- hexagonal HfTi2 intermetallic (P6/mmm): DFT-PBEsol density of states within about 0.2 eV of the Fermi energy 0.893 states/eV per atom, average Fermi velocity 2.690 10⁵ m/s, Drude plasma energy ħω_p averaged over directions 3.309 eV, Drude ħω_p (ab-plane component) 3.444 eV, Drude plasma frequency for light polarized along c 3.021 eV, orientationally averaged ρλ figure of merit 14.08 10⁻¹⁶ Ω m²
- rhombohedral SnCd4S4Te (R3m): AM05 density of states within about 0.2 eV of the Fermi energy 0.140 states/eV per atom
- L12 Ni3Ge (Pm-3m): rev-vdW-DF2 density of states within about 0.2 eV of the Fermi energy 0.611 states/eV per atom, average Fermi velocity 1.419 10⁵ m/s
- cubic magnesium ruthenium telluride (MgRuTe) (F-43m): DFT (LDA) density of states within about 0.2 eV of the Fermi energy 0.962 states/eV per atom, average Fermi velocity 4.351 10⁵ m/s
- hafnium indium carbide MAX phase, at 16 GPa: TPSS density of states within about 0.2 eV of the Fermi energy 0.244 states/eV per atom
- orthorhombic NbMo3 intermetallic (Immm): DFT (LDA) density of states within about 0.2 eV of the Fermi energy 0.509 states/eV per atom, average Fermi velocity 7.205 10⁵ m/s
- tetragonal VWAl intermetallic (I4mm): AM05 density of states within about 0.2 eV of the Fermi energy 0.608 states/eV per atom, average Fermi velocity 3.080 10⁵ m/s
- trigonal TaW2Si2C5 (P3m1): HSE12 density of states within about 0.2 eV of the Fermi energy 0.197 states/eV per atom